Calculated properties

[harmonic transition-state theory on optB88-vdW//rev-vdW-DF2] *SiICH₃ → *SiCH₃ + *I on t-WSi₂(112) (tetragonal phase, Si-terminated) (remark: the same calculation in rev-vdW-DF2 missed its lab check on barriers; the saddle is mainly another motion than the bond's breaking): log10 of the forward rate constant in s⁻¹ (200 °C) = 10.9, log10 of the forward rate constant in s⁻¹ (300 °C) = 11.1, log10 of the forward rate constant in s⁻¹ (400 °C) = 11.3, log10 of the backward rate constant in s⁻¹ (300 °C, per site at unit coverages) = 8.5
[harmonic transition-state theory on r2SCAN+rVV10//rev-vdW-DF2] Langmuir–Hinshelwood step cyclo[CCCH₂CH₂CCHCH₂CH](a) + O(a) → cyclo[CCCH₂CH₂CCCH₂CH](a) + OH(a) over Rh(211) (remark: the same calculation in rev-vdW-DF2 missed its lab check on barriers; the slab's lower magnetic state isn't used): log10 of the forward rate constant in s⁻¹ (200 °C, per site at unit coverages) = 0.0, log10 of the forward rate constant in s⁻¹ (300 °C, per site at unit coverages) = 2.2, log10 of the forward rate constant in s⁻¹ (400 °C, per site at unit coverages) = 3.9, log10 of the backward rate constant in s⁻¹ (300 °C, per site at unit coverages) = -5.6